A surface Hf atom (bonded to 6 O, and to S of the adsorbate; 1.6 Å below the adsorbate-free surface's top heavy atom) beside reacted COS (turned into CHO2S (with OH from the slab, on Hf)) on hydroxylated monoclinic HfO2(-111), with 2.3 terminal OH and 2.3 bridging OH per nm² (coverage 0.76 per nm²) was studied in r2SCAN ΔSCF on r2SCAN+rVV10 geometries (remark: its lab check passed, but had no case like this; other products may be lower; less sure for a transition metal in a compound), where its XPS chemical shift of Hf 4f7/2 from the substrate component equals 0.17 eV, its Hf 4f7/2 CLS in the initial-state approximation, relative to the substrate peak equals 0.14 eV and its relaxation contribution to the Hf 4f7/2 chemical shift with respect to the substrate peak equals 0.03 eV.